{"compound": "amorphous InGaZnO4 cooled from the melt at 270 K/ps", "system": "In atom (bonded to 4 O; 3.51 Å from the defect) at an O vacancy holding one H (charge +1; as H on metal; the missing O was bonded to 2 In, 1 Ga and 1 Zn; nearest metals In at 2.0 Å, Zn at 2.2 Å, In at 2.8 Å, Ga at 3.3 Å and Ga at 3.5 Å)", "method": "HSE06 on r²SCAN geometries", "remark": "such values missed their lab check, which had only other elements; a learned potential made the glass; includes a lasting rearrangement of the glass", "¹¹⁵In nuclear quadrupole coupling constant (C_Q) [MHz]": -162}
{"compound": "a-SiO2 (normal density, bond-switching model)", "system": "reaction Si-O + H2O → Si-OH + H-O of one molecule with one Si-O bond, at one 1.64 Å bond picked for a low product, with the attacked Si bonded to 4 O, and the leaving O to 2 Si at an angle of 143° to the bond", "method": "PBE0-D3(BJ) on r²SCAN+rVV10 geometries", "remark": "barely checked against measurements; the glass is a bond-switching model; probably about 0.2 eV too low, to judge by coupled cluster on molecules", "transition-state energy relative to the gas-phase molecule and pristine glass [eV]": 0.78, "barrier height from the molecule's lowest-energy configuration adjacent to the bond [eV]": 1.03}